Sn2Ge3S2Se3 (R3m) by r2SCAN+rVV10 → formation energy -0.30 eV per atom
In2Ga3P2As3 (R3m) by TM → calculated smallest direct gap 0.370 eV
ZrRu3B (Pm-3m) by PBEsol+DMFT → largest lasting moment of a d shell in the paramagnet 0.098 μB, largest instantaneous moment of a d shell 1.489 μB, mass enhancement of the quasiparticles 1.180
MnFe2Ni (P4/mmm), at 2.5 GPa by PET-OMat-S (machine-learned potential) (remark: doubtful: it relaxed to a cell whose proportions differ from the given one's by over 8%) → volume 10.5 Å³ per atom
Ga2AlP2As (Cm), uniaxial [100] strain of -0.8% by HSE06 → calculated smallest direct gap 2.238 eV
ZnInAsS (R3m) by PBEsol → lowest optical phonon at the zone centre (negative if imaginary) 49.34 cm⁻¹
MgZnHgO3 (P2/m), uniaxial [001] strain of +1% by PET-OMAD-S+D3(BJ) (machine-learned potential) → volume 11.6 Å³ per atom
ScIr2Pb (Fm-3m) by LDA → net magnetic moment 0.10 μB per atom